formula  space group  functional  Sb-site bond length averaged over the 3 nearest neighbours [Å]
antimony  C2/m, no. 12  r2SCAN+D3(BJ)  2.911
Sb2O3  P21/m  r2SCAN+D3(BJ)  1.988
AlSbSe  P21/m  r2SCAN+D3(BJ)  2.779